* BaSr2O3 [Immm]: MACE-MPA-0 (machine-learned potential) volume per atom 20.2 Å3/atom
* Mo2RhCu [P4/mmm], on the lattice of Mo2RhPt: PBEsol+DMFT largest screened d-shell local moment in the paramagnetic phase 0.132 μ_B, max. d-shell μ_inst 1.798 μ_B, effective mass enhancement 1.179
* Ti2SSeTe2 [P3m1], -3.6% biaxial strain in the (0001) plane, other dimensions held: r2SCAN+rVV10 (remark: without LO-TO splitting) highest-frequency Γ mode without LO–TO splitting 378 cm^-1
* MgNi2Al [P4/mmm], on the lattice of MgPt2Al: LDA calculated band gap 0.00 eV